Computed values

We ran HSE06 on Y2Pd2Ga (P4/mbm, No. 127) (remark: doubtful) and found that its average DOS within approximately ±0.2 eV of the Fermi level is 0.344 states/eV per atom.